First-principles data

Calculations on a (102) slab of Ag(C5H5N)(SCN) [P212121, No. 19] (atoms: as cut) with band alignment in G0W0 (on r2SCAN's bands) yield a G0W0 ionization potential of 6.16 eV and an E_vac − E_CBM (G_0W_0) of 1.45 eV.
With r²SCAN, we obtain for ScMnPt2 [P4/mmm] a cell volume per atom of 15.9 Å³ per atom.
Calculations on Ta4Fe2N (100) [Fd-3m, No. 227] with r²SCAN yield a surface energy of 3.26 J/m².
With rev-vdW-DF2, we obtain for 1T-TiSe2 [P-3m1] a density of 5.30 g/cm3, an energy above the convex hull of competing phases of -32 meV per atom and a Fermi-level density of states of 0.32 per eV per atom. In the lab, it shows a density of 5.26 g/cm³ (hexagonal).
With r²SCAN, we obtain for CePt4B (0001) [P6/mmm, No. 191] a surface energy of 1.56 J/m².
With r²SCAN, we obtain for Ti6ZnSb (110) [Pm-3, No. 200] a surface energy of 1.80 J/m².
Calculations on Bi3InSn2Se8 [C2/m, No. 12] with r2SCAN+rVV10 yield an acceptor ionisation energy in the hydrogen-like model of 3.4 meV, an acceptor Bohr radius of 42.7 Å and a total (electronic + ionic) dielectric constant ε_0 for screening of a point charge of 49.5.
With r²SCAN, we obtain for La3RuSn [Pm, No. 6] (remark: another defect is cheaper) a formation energy of the most stable exchange antisite pair of 1.27 eV.
Calculations on a nickel interstitial defect in AlB2-type ZrB2 with r²SCAN (remark: with the framework broken) yield a binding energy for single-Ni insertion of -6.71 eV.
With G0W0@r2SCAN, with the vacuum from r2SCAN, we obtain for Y3GaO6 (110) [Cmc21, No. 36] an EA (G0W0, most stable surface) of 0.84 eV and a G0W0 ionization potential of the most stable surface of 6.87 eV.
With derived from HSE06, and from the study of doping limits (r2SCAN, against HSE06's band edges), we obtain for Ca3BN3 [P4/mmm, No. 123] a Fermi energy range ΔE_F between the two doping limits of 2.19 eV.
Calculations on Rb3PbNb4(PO4)8 [Cm, No. 8] with HSE yield a calculated energy gap of 1.09 eV.
With r²SCAN, we obtain for ZrSbH [P-6m2] a net magnetic moment μ of 0.00 Bohr magnetons per atom.
Calculations on Ti2CdC MAX phase (10-10) with r²SCAN yield a surface energy of 1.85 J/m².
Calculations on BaPd2PbAs [I4/mmm, No. 139] with r²SCAN yield a bulk modulus of 76 GPa.
With r²SCAN, we obtain for Th2Ge [I4/mcm, No. 140] an E_f of -0.64 eV atom⁻¹.
Calculations on LiMg6In8RuF40 [P-1, No. 2] with r²SCAN (remark: the magnetic order is undecided) yield a maximum atomic magnetic moment μ_max of 0.64 μ_B, a magnetization of 0.02 T and an energy of the lowest non-ferromagnetic order relative to the ferromagnetic state of 0.0 meV per magnetic atom.
With r2SCAN+rVV10, we obtain for Ba2InGaO5 [Imma, No. 74] a density of 6.38 g/cm3, an energy above the convex hull of competing phases of -30 meV per atom and an E_coh of 5.22 eV atom⁻¹.
With HSE, we obtain for C6H10O2N2·H2O [P-1, No. 2] a calculated E_g^dir of 6.19 eV.
With r²SCAN, we obtain for MnCoAl2 [P4/mmm, No. 123] a degree of current spin polarization (negative when minority-spin dominated) of 27 %, an ω_p,min over all directions of 4.14 eV, an ω_p (maximum over directions) of 5.82 eV, a resistivity–MFP product of 13.3 10⁻¹⁶ Ω m², a best-axis resistivity scaling figure of merit ρ_0 × λ of 8.9 10⁻¹⁶ Ω m² and a worst-axis ρλ product of 17.7 10⁻¹⁶ Ω m².
Calculations on Rh3CuAl2 [P4/mmm, No. 123] with r²SCAN yield a shear modulus G of 103 GPa and an elastic modulus of 266 GPa.
With r²SCAN, we obtain for ScCu4Ag (211) [F-43m, No. 216] a surface energy of 1.67 J/m².
With GGA-PBEsol, we obtain for Rh5Si3 [Pbam, No. 55] an E_f of -0.81 eV atom⁻¹.
Calculations on YZrSn [I4/mmm, No. 139] with GGA-PBEsol yield a shear modulus G of 36 GPa and an elastic modulus of 95 GPa.
Calculations on GdYPt [Pnma, No. 62] with r²SCAN yield a cell volume per atom of 25.4 Å³ per atom.
With r²SCAN, we obtain for Sr(NO3)2 [Pa-3, No. 205] an electronic dielectric permittivity ε_el (r2SCAN meta-GGA) of 2.41. Measurements on Sr(NO3)2 (Pa-3) find an electronic permittivity of 2.46.
Calculations on Y3Cu2 [Cmmm] with r²SCAN yield a density of 5.41 g/cm3, an energy above the convex hull of competing phases of 35 meV per atom, an E_coh of 4.20 eV atom⁻¹ and a Fermi-level density of states of 0.82 per eV per atom.
With GGA-PBEsol, we obtain for Ta2V3Mn (12-32) [R-3m, No. 166] (spin polarization neglected) a work function Φ of 4.00 eV.
With r²SCAN, we obtain for Ca8Ta11NbO38 (100) [P2, No. 3] a surface energy of 1.02 J/m².
Calculations on K3AlSe3 [P21/c, No. 14] with HSE yield a calculated E_g^dir of 3.69 eV and a calculated band-gap energy (incl. SOC) of 3.50 eV.
Calculations on CsAsTe2 [C2/c, No. 15] with r2SCAN+rVV10 yield a density of 4.46 g/cm3, an energy above the convex hull of competing phases of 91 meV per atom and an E_coh of 2.70 eV atom⁻¹.
Calculations on the (01-12) surface of FeCoAl [P3m1] with RPBE yield a RPBE molecular adsorption energy of N2 of -0.45 eV.